Simulation summary

cubic ZrPtSn in F-43m | PET-OMat-S (machine-learned potential) | formation energy: -1.04 eV per atom
Mg2AgGaSe4 in I-42m, +2.25% shear strain between [100] and [001] | DFT-HSE06 | computed smallest direct gap: 2.458 eV
orthorhombic In2AlBAs4 in Amm2, (001) in-plane biaxial strain of +2.25% | r2SCAN0 | volume: 23.1 Å³ per atom
CuCd2GaTe4 in I-4 | DFT-PBEsol | hole mass (harmonic mean over directions): 0.093 m_e | shear modulus (Hill average): 19.11 GPa | Young's modulus (Hill average): 50.61 GPa | elastic constant C11: 64.85 GPa | elastic constant C12: 40.19 GPa
super-Cmcm indium(III) antimonide, -1.2% axial strain in the [100] direction | DFT-PBEsol | longest distance from In to its first shell of neighbours: 3.502 Å | mean transverse strain: 0.154 %
orthorhombic K2PdSe2 in Immm | CHGNet 0.3.0 (machine-learned potential) | lowest optical phonon at the zone centre (negative if imaginary): 35.73 cm⁻¹
tetragonal K3Au2Br in P4/mmm | PBEsol+D3(BJ) (remark: doubtful: it includes the strain energy of another functional's geometry) | formation energy: -0.69 eV per atom
cubic BaSrGe in F-43m | PET-MAD-S 1.6+D3(BJ) (machine-learned potential) | shear modulus (Hill average): 15.22 GPa | Young's modulus (Hill average): 38.81 GPa | elastic constant C11: 61.67 GPa | elastic constant C12: 12.28 GPa | elastic constant C44: 10.89 GPa | Poisson's ratio (Hill average): 0.275